Simulation summary

Within r²SCAN+rVV10, the reaction Si-O + H2O → Si-OH + H-O of one molecule with one Si-O bond in a-TiSi2O6 (arithmetic mean across 3 typical bonds) (remark: this method missed its lab check on reaction energies; a learned potential made the glass; the search is unsure in glasses with a metal; at some sites the attacked bond doesn't fully break) is found to have a reaction energy ΔE referenced to the isolated molecule and the bare glass, negative if favorable of 0.07 eV.
Within r²SCAN+rVV10//rev-vdW-DF2, the reaction H2* + F* → HF* + H* on Al-terminated D023-ZrAl3(110) (remark: not checked against measurements) is found to have a reaction energy E_rxn, non-interacting separate adsorbates of 1.42 eV.
Within optB88-vdW//rev-vdW-DF2, the dissociation of adsorbed HCOOH to adsorbed COOH and H on Ru(0001) with 2.5 preadsorbed acetylacetonate ligands per nm² (1.59 nm² cell, acac: acetylacetonate) (remark: not checked against measurements) is found to have a reaction energy E_rxn, non-interacting separate adsorbates of -0.90 eV.
The reaction O-H* + AlHMe2 → O-AlMe2* + H2 (first ligand exchange) on α-Al2O3(0001) bearing 15.3 bridging OH per nm² (hydroxylated) (computational cell spanning 1.37 nm^2) was studied in r²SCAN+rVV10 (remark: not checked against measurements; other bonds change too), where its final-state energy with the by-product desorbed, referenced to the isolated reactants equals -2.09 eV, its energy of the adsorbed products relative to the separated reactants, prior to desorption equals -2.19 eV and its energy required to desorb the gaseous product equals 0.10 eV.
loss of one H atom from adsorbed CH2CCH to the surface, forming CH2CC* and H*, on Al-terminated Ni2Al3(10-11) was studied in optB88-vdW//rev-vdW-DF2 (remark: not checked against measurements), where its reaction energy E_rxn, non-interacting separate adsorbates equals 0.44 eV.
The etch step Cl(g) → Cl (on its neighbour Si), with the surface's C-Si (the named bond) parted (the first reaction of Cl• near the C-Si dimer bond of (*Si)2(*SiCl)CCl; C in place of the reacting Si atom) on Cl-terminated Si(100)-(2×1), one Cl per dimer atom (in-plane supercell area: 1.18 nm2) was studied in HSE06-D3(BJ)//r²SCAN+rVV10 (remark: not checked against measurements; its electronic state is in doubt; without the halogen atom's spin-orbit coupling), where its reaction energy ΔE_r from the isolated reactants to the product equals -2.30 eV.
Within r²SCAN on r²SCAN+rVV10 geometries, the reaction Si-O + H2 → Si-H + H-O of one molecule with one Si-O bond in a-Zn2SiO4 (for one 1.6 Å Si–O bond chosen for a low-energy transition state, attacked Si bonded to 4 O, leaving O bonded to 1 Si and 1 Zn with a bond angle of 109°) (remark: the same calculation in r2SCAN+rVV10 missed its lab check on reaction energies; a learned potential made the glass; other bonds change too; the search is unsure in glasses with a metal; reducing the cations instead may be far more favourable) is found to have a reaction energy ΔE referenced to the isolated molecule and the bare glass, negative if favorable of 0.56 eV.
Within RPBE//rev-vdW-DF2, the reaction TiF2* + H* → TiF* + HF* on Si/Ti-terminated C54-TiSi2(131) (axes a < b < c) (remark: this method puts whole depositions too far uphill) is found to have a reaction energy E_rxn, non-interacting separate adsorbates of 2.22 eV.